First-principles data

BaY2Ag3(110) slab in P4/mmm, film thickness 10.5 Å; DFT-LDA; density of states within about 0.2 eV of the Fermi energy 0.823 states/eV per atom
CaCu2Zn2 in I4/mmm; DFT (r2SCAN); formation energy from the elements -0.16 eV/atom
Sr2CaPd3Sb4 in P-4m2, neutral Sb-on-Pd antisite (5-fold site), 30-atom cell; HSE03; density of states within about 0.4 eV of the Fermi energy 0.369 states/eV per atom
Ge2TeS2 in Cc, neutral S vacancy (V_S) (2-fold site), 30-atom simulation cell, with respect to the elemental phases; DFT (PBEsol); formation energy 1.08 eV
Au3Ag7 in C2/m; DFT (PBEsol); closest atom–atom distance 2.860 Å
Ni2AuAl5 in P2; DFT (PBEsol); mean atomic volume 13.9 Å3/atom
Mg2In5Bi in Pbam; PET-MAD-S 1.6 (machine-learned potential); mean atomic volume 25.1 Å3/atom
HfTi4C2N3(110) slab in I4mm, film thickness 4.3 Å; DFT (PBEsol); specific surface energy 1.76 J/m²
MnCo5(101) slab in P4/mmm, film thickness 9.5 Å; DFT (PBEsol) (remark: doubtful); theoretical band gap 0.00 eV
RbTlZn2Sb2 in P-3m1, (11-20) surface, 9.0 Å film; hybrid DFT (HSE06); IP 4.07 eV
Ca3AuAl3Ge2 in P31m, neutral antisite Ge on the Ca sublattice (Ge_Ca), 27-atom simulation cell, with respect to the elemental phases; DFT (r2SCAN); formation energy 2.79 eV
Hf2NiSi3 in Fmmm, neutral antisite Si on the Ni sublattice (Si_Ni), 36-atom host supercell; DFT (r2SCAN); density of states within about 0.4 eV of the Fermi energy 0.300 states/eV per atom